First-principles data

According to HSE06, a Ti–O defect pair (Ti<sub>Al</sub>–O<sub>N</sub>) in 2H-AlN (charge +1, spin 1/2, about Cs symmetry, nucleus: Al with 3 N at 1.85 to 1.88 Å and 1 O at 1.93 Å, 3.08 Å from the atom with the most spin) (remark: the isotropic part lacks core polarization) has a ²⁷Al isotropic hyperfine coupling constant of 4.21 MHz and a ²⁷Al dipolar hyperfine coupling b (A<sub>∥</sub> = a<sub>iso</sub> + 2b) of 0.53 MHz.